DFT results

crystal  system  theory  remark  result
adsorbate-free Mo(110)  C atom (in C5H4; bonded to H and 2 C, and to Mo of the surface; one of 2 alike) of the adsorbed product of the step C5H5* → C5H4* + H* (earlier: Cp is adsorbed alone), coverage 0.89 per nm²  r²SCAN on r²SCAN+rVV10 geometries  the product may have lower forms  C Bader charge (ground state) -0.16 e; Bader atomic charge q(C) in the core-hole final state, hole charge counted -1.27 e; adsorbate Bader electron gain in the core-hole state (overstates charge transfer) 0.77
gas-phase dissociation Zn(OEt) → Zn + OEt  -  CCSD(T)//ωB97X-D3(BJ)  not checked against measurements; a structure keeps a stray imaginary mode  BDE at 0 K 1.30 eV
otherwise H-covered Si(001)-2×1, with one C atom in the nearest like top site that isn't bonded to the site  reaction Cl* + H* → HCl(g) (recombinative desorption) at neighbouring atoms of two dimers in one row (Si-Cl and Si-H), 2.36 nm² cell  transition-state theory on r²SCAN+rVV10  this method missed its lab check on barriers; a lower path may exist; the products lie above the transition state  log10(k/s⁻¹) at 400 °C -8.1; log10(k/s⁻¹) at 600 °C -3.0; log10(k/s⁻¹) at 800 °C 0.1; log10(k/s⁻¹) at 1000 °C 2.3
clean (100)-oriented TiN surface  N atom (bonded to 3 Si, and to Ti of the surface) of intact adsorbed trisilylamine, coverage 0.86 per nm²  PBEsol ΔSCF on r²SCAN+rVV10 geometries  its lab check passed, but had no case like this; at best metastable, as a reacted form is lower  binding energy of the N 1s photoemission line (zero at the Fermi level, calibrated using one measured line) 399.08 eV; N 1s binding energy shift relative to the substrate peak 1.65 eV
a-HfO₂ with an OH site density of 6.7 sites/nm²  reaction CH3S* + H* → MeSH at a full inhibitor layer of methanethiol (bound by MeSH + OH* → CH3S* + H2O; 3.3 per nm²), 1.19 nm² cell  transition-state theory on rev-vdW-DF2//r²SCAN+rVV10  r2SCAN+rVV10 missed its lab check on layers' densities and losses; one patch of a glass that a learned potential made; with estimated vibrations  Ea,des of the gaseous product at 250 °C (Arrhenius) 1.17 eV; log10 of the first-order rate constant for desorption of the gaseous product in s⁻¹ at 250 °C 5.7
Si₀.₂₅Ge₀.₇₅(001)-2×1 with co-adsorbed H on surrounding sites  reaction Si2H6(g) → SiH3* + SiH3* (dissociative adsorption) at the two atoms of one dimer (bare Si and bare Si), 2.51 nm² cell  transition-state theory on rev-vdW-DF2//r²SCAN+rVV10  r2SCAN+rVV10 missed its lab check on barriers; one random arrangement of the alloy  log₁₀ of the rate of crossing the barrier from the gas, per free site, in s⁻¹, at p = 1 Torr and T = 300 °C 0.1; log₁₀ of the rate of crossing the barrier from the gas, per free site, in s⁻¹, at p = 1 Torr and T = 400 °C 0.3; log₁₀ of the rate of crossing the barrier from the gas, per free site, in s⁻¹, at p = 1 Torr and T = 500 °C 0.5; base-10 logarithm of the rate constant (s⁻¹) at 300 °C, with the adsorbed state as the initial state 8.0; base-10 logarithm of the rate constant (s⁻¹) at 400 °C, with the adsorbed state as the initial state 8.6; base-10 logarithm of the rate constant (s⁻¹) at 500 °C, with the adsorbed state as the initial state 9.1
gaseous AlMe2(NMe2)  name: (dimethylamido)dimethylaluminium  ωB97M-V without VV10//ωB97X-D3(BJ)  -  μ_tot 0.17 D
the gas-phase dissociation SiI(OMe)3 → Si(OMe)3 + I  -  PBE0-D3(BJ)//ωB97X-D3(BJ)  not checked against measurements  BDE at 0 K 3.57 eV
wet-etch reaction in which aqueous H₂F₃⁻ breaks the Ge-Ge bond of germanium modeled as a Ge(GeH₃)(OH)₂-GeH₃ cluster  3 further explicit waters, etchant at 1 mol/L, associative path  ωB97M-V/SMD//B3LYP-D4  this method missed its lab check  Eel(product complex) − Eel(separated reactants) -63.7 kJ mol⁻¹
gaseous NiF(acac)  name: (acetylacetonato)fluoronickel  binary-encounter-Bethe (BEB) theory on Hartree-Fock orbitals with an ωB97M-V threshold  not checked against measurements; its ionization threshold is unsure; Hartree-Fock's electronic state may differ from DFT's  electron-impact total ionization cross section (TICS) at 70 eV 15.4 Å²; electron-impact total ionization cross section (TICS) at 100 eV 16.0 Å²; electron-impact total ionization cross section (TICS) at 200 eV 14.0 Å²; electron-impact total ionization cross section (TICS) at 500 eV 8.96 Å²; electron-impact total ionization cross section (TICS) at 1000 eV 5.66 Å²
titanium-doped Hf₀.₅Zr₀.₅O₂ in the polar Pca2_1 phase, Ti on 6.25% of cation sites  (001) film at 0% biaxial strain, one quasi-random Hf15Zr15Ti2O64 cell, uniform polarization reversal with the polar and spacer layers swapping roles  LDA  not checked against measurements  polarization reversal barrier 58.4 meV per formula unit; relative energy of the reversed state (initial state = 0, dopants not redistributed) -0.1 meV per formula unit; c-axis spontaneous polarization, half the polarization change on switching 57.2 μC/cm2
one Co atom on free-standing pristine monolayer InSe  -  HSE06+rVV10 on r²SCAN+rVV10 geometries  not checked against measurements  penetration barrier through the sheet from the most stable site 1.18 eV
amorphous Ga-Zn-O with Ga:Zn = 2:1  O atom (bonded to 1 Ga and 3 Zn; 3.73 Å from the defect) at interstitial H (charge +1; as a hydroxyl; nearest metals Ga at 2.4 Å, Zn at 2.5 Å, Zn at 2.5 Å, Ga at 2.7 Å and Ga at 2.8 Å)  r²SCAN  not checked against measurements; a learned potential made the glass; without the cell's charged background, about 0.2 eV higher per unit of positive charge; with the core hole its sign may differ  initial-state O 1s binding energy relative to the average for oxygen in the defect-free film 0.07 eV; initial-state ΔBE(O 1s) vs. the same atom without the defect 0.10 eV
P solute at the (112̄2)[11̄00] STGB in hcp Ru  substituting for Ru, 4.23 solute atoms per nm²  PBEsol + Landauer transport  the same calculation in r2SCAN missed its lab check on pure metals' clean boundaries; may not be converged  additional specific resistance due to the solute 0.344 fΩ m²; resistance-area product 0.737 fΩ m²; average electron reflection coefficient 55.2 %; G/A (Landauer) 0.7482 ×10¹⁵ S/m²
Rh on Ni's site in amorphous Ni60Nb40  mean over sites  PBEsol on r²SCAN geometries  not checked against measurements; a learned potential made the glass; only 2 sites gave a value; sites were chosen for an easy hop of the host's atom  E_bind to an adjacent Ni vacancy (> 0 for attraction) 0.13 eV; vacancy exchange barrier with a neighboring Ni vacancy 0.29 eV
low-density amorphous structure of InGaZnO₄ at 5.53 grams per cubic centimetre  O atom (of a hydroxyl; neighbours Ga at 1.84 Å (which has 5 O), Zn at 1.95 Å (4 O); H at 0.962 Å; 0.96 Å from the defect) at interstitial H (charge -1; as a hydroxyl; nearest metals Ga at 2.4 Å, Zn at 2.5 Å, Ga at 2.7 Å, In at 2.9 Å and Zn at 3.0 Å)  HSE06 on r²SCAN geometries  such values missed their lab check; a learned potential made the glass; metals trap two of the electrons, and in HSE06 such forms are almost never as stable as charge +1; includes a lasting rearrangement of the glass; the sign means little, as η is near 1  ¹⁷O quadrupole coupling C_Q (eQV_zz/h) -6.99 MHz; EFG asymmetry parameter η 0.90